## α-cristobalite SiO2(101) surface with 4.9 single silanols/nm², etch step (*O)3TiF + HF(g) + H2O(g) → (*O)2TiF2···*OH + H2O(g) (HF adding across the Ti-O back bond, with H2O as the proton's relay; Ti in place of the reacting Si atom), simulation cell of 1.63 nm²
RPBE//r2SCAN+rVV10 results
remark: not checked against measurements
energy of the separated products relative to the separated reactants: -0.15 eV
E(separated products) − E(separated reactants) at the best site found: -0.50 eV
reaction energy from separated reactants to adsorbed products: -0.56 eV

## 4H-SiC, tungsten incorporated on the silicon sublattice (W(Si)), 4H polytype, charge 0, spin 1, on the quasi-cubic site of Si, about C3v symmetry, nucleus: W with 4 C at 2.02 to 2.07 Å, part of the defect and with the most spin
r2SCAN on HSE06 geometries results
remark: transition-metal guests' couplings missed their lab check; the orbital term is left out, and may be large; the isotropic part lacks core polarization; in a test radical the isotropic part was over 25% off the all-electron value
anisotropic ¹⁸³W hyperfine coupling constant b (A∥ = a + 2b): 3.69 MHz